Simulation summary

HSE06@PBE run on InGa5Se6 [Cm, No. 8], 2D form, 2-layer slab finished: calculated smallest direct gap = 2.210 eV
HSE06@PBE run on Sr2MgWO6 (strontium magnesium tungstate) [I4/m, No. 87], (100) surface plane, 5.5 Å thick film finished: calculated smallest direct gap = 4.639 eV; vs measured: bulk Sr2MgWO6 (I4/m): optical gap = 3.6 eV (onset of absorption, approximate)
r2SCAN+D3(BJ) run on GeSSe [P3m1, No. 156], 2D form, 2-layer slab finished: calculated smallest direct gap = 0.801 eV
HSE06 run on ZnSe, (110) film, about 8 Å thick finished: calculated smallest direct gap = 3.018 eV